Calculated properties

Crystal  Symmetry  Theory  Heat of formation [eV/atom]
ThIr3B2  P6/mmm, No. 191  r2SCAN meta-GGA  -0.7